Computed values

| Formula | System | Theory | Al Bader charge [e] | Total Bader charge on the ligands [e] | Displacement of the Al atom away from the surface [Å] | Shortest bond length between the Al atom and the surface [Å] | Remaining surface coordination of the Al atom, ligands excluded |
|---|---|---|---|---|---|---|---|
| alpha-AlF3 (01-12), 6-fold coordinated site | top Al atom (originally bonded to 6 F) carrying 1 OH (the surface has 1 F fewer), surface unit cell of 1.92 nm² | r2SCAN+rVV10 | 2.65 | -0.84 | 0.06 | 1.86 | 4 |